First-principles data

* C22H12S2 (#4), external pressure of 4 GPa: rMS-RPBEl m_h* (harmonic average over directions) 1.879 m₀
* cubic barium titanate (#221), external pressure of 4 GPa: DFT (LDA) (remark: doubtful) m_h* (harmonic average over directions) 1.098 m₀
* Y2Ga4AlBN8 (#38): DFT-PBEsol m_h* (harmonic average over directions) 1.066 m₀, optical transition energy (median) 6.077 eV
* V2Se5 (#59): vdW-DF-cx (remark: doubtful: the gap is so narrow that the bands may be inverted) m_h* (harmonic average over directions) 0.765 m₀
* CoSb2-type iridium pernitride, ε = +1% along [010], all other strain components zero: DFT-r2SCAN m_h* (harmonic average over directions) 0.379 m₀, strain-induced change in total energy 2.268 meV/atom, σ_uniaxial (tensile > 0) 8.217 GPa
* C10H24Cu2N4O8 (#2), external pressure of 0.5 GPa: rev-vdW-DF2+U (remark: not the ground state; doubtful) m_h* (harmonic average over directions) 2.810 m₀
* KTlO (#12), uniaxial strain ∥ [010]: -1.2%: DFT-PBEsol m_h* (harmonic average over directions) 1.483 m₀, strain-induced change in total energy 0.626 meV/atom, σ_uniaxial (tensile > 0) -0.620 GPa
* Mg2HgSe2Te (Cm): optPBE-vdW (remark: doubtful) m_h* (harmonic average over directions) 0.314 m₀
* C12H8AgN5O3 (#5): r2SCAN+D3(BJ)-ATM m_h* (harmonic average over directions) 3.990 m₀
* Ruddlesden–Popper Ba3Hf2S7 (#139): MS1 m_h* (harmonic average over directions) 0.835 m₀
* SnO (Pmn21), -1% biaxial strain in the (100) plane: r2SCAN+rVV10 m_h* (harmonic average over directions) 0.750 m₀, strain-induced change in total energy 0.949 meV/atom, mean in-plane stress (negative in compression) -0.413 GPa
* Al2Ge2O7 (#12), external pressure of 9 GPa: GLLB-SC (remark: doubtful) m_h* (harmonic average over directions) 2.007 m₀